First-principles data

Task: estimate the MACE-MPA-0+D3(BJ) (machine-learned potential) result for trigonal ordered In$_{0.5}$Ga$_{0.5}$P$_{0.5}$Sb$_{0.5}$ (P3m1) (ε$_{biax}$ = +2.4% in the (0001) plane, all other strains zero) (remark: without LO-TO splitting).
Answer: top optical phonon 313 cm-1

Q: What does r2SCAN+D3(BJ)-ATM give for tetragonal YSi$_{2}$TaO$_{8}$ (I$\bar{4}$m2) (remark: without LO-TO splitting)?
A: The top optical phonon is 1076 cm-1.

Task: estimate the PBE+D3(BJ) result for monoclinic HfSSe (P2/m) (under uniaxial strain of +0.5% in the [001] direction) (remark: without LO-TO splitting).
Answer: top optical phonon 310 cm-1

Task: estimate the PBEsol result for orthorhombic ordered Si$_{0.25}$Sn$_{0.25}$Ge$_{0.5}$O$_{2}$ (Cmmm) (remark: without LO-TO splitting).
Answer: top optical phonon 833 cm-1